Computed values

Calculations on a two-dimensional (2D) nanosheet of SnGe$_{3}$S$_{2}$Se$_{6}$ with GGA-PBE (remark: doubtful) yield a VBM depth below vacuum of 5.64 eV.
Calculations on a (110)-oriented surface of zircon-type LaVO$_{4}$ (10.5 Å thin film) with r²SCAN yield a VBM depth below vacuum of 7.42 eV.
With HSE06@PBE, we obtain for a sheet of As2S3 in P-1 (2 layers) a VBM depth below vacuum of 6.12 eV.
Calculations on the (100) surface of Na3HF2 in C2/m (10.0 Å film) with SCAN yield a VBM depth below vacuum of 4.73 eV.